{"compound": "HoCu4Al8", "space_group": "I4/mmm", "method": "r2SCAN meta-GGA", "width of hyperbolic range [eV]": 0.00, "mean interband ε2 from 800 to 2500 nm": 59}